First-principles data

Crystal & Symmetry & System & Functional & Result \\
\hline
HfTiN2(10-10) surface & P6_3/mmc, no. 194 & - & DFT (r2SCAN) & WF 2.97 eV \\
BiCuS2 & Pnma & temperature: 300, mass of: Cu, mass: 209.0 & Boltzmann equation in r2SCAN+rVV10, with Cu's mass set to 209 & average lattice thermal conductivity at 300 K (BTE, r2SCAN) with the atomic mass of one element changed 2.34 W m-1 K-1; maximum directional κ_L at 300 K from the r2SCAN phonon Boltzmann transport equation with one element's mass modified 3.21 W m-1 K-1; smallest principal component of the lattice thermal conductivity tensor at 300 K from the Boltzmann transport equation with r²SCAN and a modified mass for one element 1.55 W m-1 K-1; κ_L,max/κ_L,min at 300 K (r²SCAN, BTE, mass of one element modified) 2.07; isotopically pure average lattice thermal conductivity at 300 K (r2SCAN, BTE, one element's mass changed) 2.35 W m-1 K-1; mean phonon Γ/ω at 300 K (r2SCAN BTE, atomic mass of one species altered) 3.11 % \\
Ba2Ti2NF9 & P2/c, no. 13 & - & r2SCANh & calculated E_g (direct) 4.47 eV; ρ 4.65 g/cm³ \\
β-mercuric iodate & - & - & r2SCAN+rVV10 & pressure derivative of the average refractive index (dn/dP) 49.54 10⁻³ per GPa; highest photoelastic stress coefficient 31.27 per TPa; max. AOFM for longitudinal acoustic waves 157.60 10⁻¹⁵ s³/kg; highest value of the Brillouin figure n⁷p²/(ρv) 1248.6 10⁻⁹ m² s/kg \\